Calculated properties

DD-PBE0 on HSE06 geometries predicts that a nearest-neighbor Si_Hf–O_i pair in HfZrO4 (HZO) [Pc] (polar orthorhombic phase, Hf and Zr in alternate (001) planes, charge -1, spin 1/2, about C1 symmetry, nucleus: Zr with 8 O at 2.10 to 2.39 Å, 2.14 Å from the atom with the most spin) (remark: this charge is never the stable one; the sign means little, as η is near 1) has a ⁹¹Zr quadrupole coupling constant CQ of 37.3 MHz. DD-PBE0 on HSE06 geometries gives a nearest-neighbor N_O–Ti_Zr pair in m-zirconium dioxide (charge +2, spin 1/2, on the O site with 3 Zr at a mean 2.09 Å, about C1 symmetry, nucleus: Zr with 7 O at 2.07 to 2.28 Å, 3.12 Å from the atom with the most spin) (remark: not checked against measurements) a ⁹¹Zr quadrupole coupling constant CQ of -41.5 MHz.